Q: What does RPBE on rescaled r2SCAN geometries give for an unsupported 1.88-nm-thick nanosheet with (101̄0) faces, made of Ru in P6₃/mmc (16 atomic planes, top and bottom Ru-terminated and truncated 0.78 Å above the next plane, [12̄10] transport at 300 K) (remark: not checked against measurements; functionals differ widely on its moments)?
A: The Sharvin conductance per unit width with EF shifted by -0.2 eV is 31.2 G₀/nm, the Sharvin conductance per unit width with EF shifted by -0.1 eV is 31.3 G₀/nm, the Sharvin conductance per unit width with EF shifted by +0.1 eV is 30.3 G₀/nm and the Sharvin conductance per unit width with EF shifted by +0.2 eV is 30.8 G₀/nm.

Task: estimate the HISS + transition-state theory with r2SCAN prefactors result for an O vacancy in amorphous In-Zn oxide (In:Zn = 1:5) (150-atom sample no. 6) (remark: a learned potential made the glass; not checked against measurements).
Answer: log₁₀(D / cm² s⁻¹) in charge state +2 at 100 °C -18.9, log₁₀(D / cm² s⁻¹) in charge state +2 at 200 °C -15.1, log₁₀(D / cm² s⁻¹) in charge state +2 at 300 °C -12.6 and log₁₀(D / cm² s⁻¹) in charge state +2 at 400 °C -10.8

Q: What does HSE06+D3(BJ)//r2SCAN+rVV10 give for a cluster of 6 In atoms on α-cristobalite SiO₂(101) with 4.9 surface F per nm² (unreacted adsorbed state) (remark: the same calculation in r2SCAN+rVV10 missed its lab check; the flat form isn't level)?
A: The energy of the heaped or upright form less the flat-lying form is -0.25 eV.

Q: What does r2SCAN+rVV10 give for a (001)-oriented LaNiO₃/P4mm-KNbO₃/LaNiO₃ heterostructure with NiO₂-terminated electrodes under short-circuit boundary conditions (KO-terminated film of 17 cation planes, cubic perovskite LaNiO₃ electrodes coherently strained to the film, sharp interfaces, monodomain) (remark: not checked against measurements)?
A: The mid-film ε⊥ (vs. bulk clamped to the film's in-plane lattice) is -0.7 % and the mean cation–anion relative polar displacement along the plane normal in the bulk is 0.14 Å.